Simulation summary

| Compound | Case | Functional | Remark | Migration barrier into a neighboring Ni vacancy [eV] |
|---|---|---|---|---|
| Nb substituting for Ni in amorphous Ni55W45 | mean value over the sites sampled | RPBE on r²SCAN geometries | not checked against measurements; a learned potential made the glass; only 1 site gave a value; sites were chosen for an easy hop of the host's atom | 0.07 |
| Ti on Ni's site in amorphous Ni55W45 | mean over sites | PBEsol on r²SCAN geometries | not checked against measurements; a learned potential made the glass; only 1 site gave a value; sites were chosen for an easy hop of the host's atom | 0.01 |